First-principles data

IrTaHf2O8 (No. 35) by PET-MAD-S 1.6 (machine-learned potential) => polycrystalline shear modulus in the Voigt-Reuss-Hill approximation 89.09 GPa, VRH Young's modulus 236.5 GPa, ν (Hill average) 0.328, longitudinal sound velocity vl (polycrystalline) 5.911 km/s, vt (polycrystal) 2.994 km/s, Debye temperature from elastic constants 437.1 K
SnBePAs (No. 24) by optPBE-vdW => harmonic mean of the directional hole effective masses 0.177 m0
In2GaAlP4 (Cm), -1.2% biaxial strain in the (100) plane by r2SCAN meta-GGA => low-frequency dielectric constant 11.4
Mg4Si3GeN8 (P1), +2.4% uniaxial strain along [010] by DFT (PBEsol) => calculated smallest valence-to-conduction band gap at the same k-point 3.864 eV
AlInSbBi (Pmm2), -2.4% biaxial strain in the (010) plane by DFT-LDA => strain-induced change in total energy 10.50 meV atom⁻¹, avg. in-plane stress (+ = tension) -2.131 GPa
Zr5Te (No. 65), at p = 8 GPa by DFT (PBEsol) (remark: without LO-TO splitting) => highest phonon wavenumber at q = 0 (without LO–TO splitting) 214 cm^-1
Cd2Mg2Se3S (No. 44) by PET-OMAD-S (machine-learned potential) => ΔHf -0.88 eV per atom
InPdRuAl (No. 216) by HISS+SOC => cell volume per atom 15.0 A^3/atom